Compound; Space group; Method; Energy by which the lowest altermagnetic ordering is favored over its best non-AM competitor [meV per magnetic atom]
dibarium ferrite; P1, triclinic; r2SCAN; -63.5